Within PET-OMAD-S (machine-learned potential), BAlN₂ (R3m, no. 160) (remark: without LO-TO splitting) is found to have a highest Γ-point phonon frequency of 1150 cm^-1.
W₅Ru₃ (Pm, no. 6) was studied in PBEsol, where its atomic volume equals 15.0 Å3/atom.
Within PBEsol, Na2GaAlO4 (I-4) is found to have a G_H of 34.59 GPa, a VRH Young's modulus of 90.04 GPa, a second-order elastic constant C11 of 154.1 GPa, a second-order elastic constant C12 of 45.60 GPa and a second-order elastic constant C13 of 66.61 GPa.
Tl3IBr2 (Immm) was studied in LDA, where its enthalpy of formation equals -0.89 eV atom⁻¹.
Within vdW-DF3-opt1, ScRhPdCu (Pmmm, no. 47) is found to have a near-Fermi-level density of states (DOS, window half-width ≈ 0.2 eV) of 0.532 states/eV per atom and a Fermi-surface average of v_F of 4.257 10⁵ m/s.
Within PBEsol, Cd₃HgS₂Te₂ (P3m1, no. 156) (under uniaxial strain of +2% in the [0001] direction) is found to have an atomic volume of 29.6 Å3/atom.
Sr₃STe₂ (I4/mmm, no. 139) was studied in PBEsol (remark: without LO-TO splitting), where its highest Γ-point phonon frequency equals 211 cm^-1.
Within PBEsol, Cs₂Zn₂SnTe₄ (C2/m, no. 12) is found to have an orientationally averaged effective hole mass (harmonic average) of 0.733 mₑ, a G_H of 13.64 GPa, a VRH Young's modulus of 34.17 GPa, a Hill-averaged Poisson ratio of 0.252 and a longitudinal wave speed c_L in a polycrystal of 2.745 km s⁻¹.
Within HSE06, RbGeSbBr₆ (P312, no. 149) (under uniaxial strain of +1% in the [0001] direction) is found to have a calculated min. direct gap of 3.475 eV.
Cs₃Bi₃Te₂SSe₃ (Cm, no. 8) was studied in PBEsol+D3 (remark: doubtful), where its orientationally averaged effective hole mass (harmonic average) equals 0.888 mₑ.
Within LDA, MgHg₃Se₃Te (Pmm2, no. 25) is found to have an atomic volume of 28.6 Å3/atom.
Within PBEsol, YAlO3 (Pnma) (-2.4% biaxial strain in the (001) plane) is found to have a strain energy of 13.71 meV/atom and an average in-plane stress (σ_xx + σ_yy)/2 (tensile > 0) of -9.324 GPa.
ScGeSe₃ (Cmc2₁, no. 36) (+0.5% (010) biaxial strain) was studied in r2SCAN+rVV10, where its lowest zone-center optical phonon frequency (negative if imaginary) equals 20.12 cm^-1.
Within GW (G0W0 from HSE06), RbGaAsH (P3m1, no. 156) is found to have a calculated band gap E_g of 2.25 eV.
YPtP2 (I-4m2) was studied in HSE06, where its Debye temperature (elastic) equals 378.9 K.
Ir₂ZnAl (I4/mmm, no. 139) was studied in r2SCAN, where its lattice parameter a equals 4.234 angstrom, its c lattice constant equals 5.997 angstrom, its mass per unit volume equals 14.73 g/cm^3, its average nearest-neighbor distance ⟨d_NN⟩ equals 2.594 angstrom and its average nearest-neighbor distance around Al (CN = 8) equals 2.594 angstrom.
Within r2SCAN, Sr3NiO4 (R-3c) is found to have an enthalpy of formation of -2.46 eV atom⁻¹.
Mg₂CdTeSe₂ (P2₁, no. 4) was studied in DD-r2SCANH, where its calculated band gap E_g equals 3.46 eV.
Ru₅IrNi₃ (P31m, no. 157) was studied in r2SCAN+rVV10, where its atomic volume equals 12.7 Å3/atom.
Ti5Si (Cmmm) was studied in GAM, where its enthalpy of formation equals -0.36 eV atom⁻¹.
Within HISS, Y₂CuAgC (P4/mmm, no. 123) is found to have a lowest zone-center optical phonon frequency (negative if imaginary) of 67.68 cm^-1.
Within HSE06, Mg2CuSn (P4/mmm) (on the lattice of Mg2AuSn) is found to have a near-Fermi-level density of states (DOS, window half-width ≈ 0.2 eV) of 0.340 states/eV per atom.
Ta₂CoAl₃ (R-3m, no. 166) (under uniaxial strain of +1% in the [11-20] direction) was studied in WC, where its near-Fermi-level density of states (DOS, window half-width ≈ 0.2 eV) equals 0.796 states/eV per atom, its strain energy equals 1.311 meV/atom and its applied uniaxial stress (σ > 0 for tension) equals 2.678 GPa.
Sn2TiS2Se4 (P-3m1) (-1.5% biaxial strain in the (0001) plane) was studied in r2SCAN+D3(BJ), where its atomic volume equals 23.4 Å3/atom.